{"compound": "Y2Si2O7 with an amorphous structure", "system": "one He atom, at one cell's bottleneck, in a ring of 2 Y, 2 Si and 4 O atoms, centred 1.42 Å from the nearest atom of the undisturbed glass, closest contact He to O 2.04 Å", "method": "r2SCAN+rVV10", "remark": "a learned potential made the glass; bonds of the glass change", "hopping distance for the barrier crossing [angstrom]": 4.0, "largest shift in position of a glass atom from before to after the hop [angstrom]": 0.8, "activation energy for that single hop out of the shallower well (coarser computational settings) [eV]": 0.81, "energy barrier for that single jump from its lower-energy side at coarser settings [eV]": 1.01}
{"compound": "amorphous SiO2 with a surface OH density of 4.1 nm⁻²", "system": "band of the N-C stretch of CH3 bonded to N (mixed with the C-C stretch of CH3 bonded to C; 2 modes per cell) at the reacting site after the step O-H* + O-Hf(NEtMe)3* → (O)2Hf(NEtMe)2* + HNEtMe (earlier: Hf(NEtMe)4 binds at O-H and loses NEtMe as HNEtMe), 1.5 nm² cell", "method": "r2SCAN+rVV10", "remark": "one small patch, and a learned potential made the glass; the product may have lower forms", "weight of the assigned motion in the band [%]": 33}
{"compound": "ordered Mg0.5Zn0.5O", "space_group": "No. 26", "system": "germanium-on-magnesium substitution, an ordered alloy, with the pure elements as reservoirs", "method": "rev-vdW-DF2 with HSE06 band edges", "remark": "not checked against measurements", "midgap formation energy [eV]": 1.75, "favoured charge state with the Fermi energy at the middle of the band gap [e]": 2}
{"compound": "In vacancy in the vicinity of the a-In2O3/a-HfO2 interface", "system": "3.0 Å into the amorphous In2O3 from interface 1", "method": "TASK", "remark": "one site in one model; a metastable level in HSE06; the glass itself may hold the carrier; includes a wider rearrangement of the stack; the same calculation in HSE06 missed its lab check", "defect level (+1/0) above EV of a-In2O3 [eV]": 1.29, "defect level (0/-1) above EV of a-In2O3 [eV]": 0.57, "defect level (-2/-3) above EV of a-In2O3 [eV]": 0.38}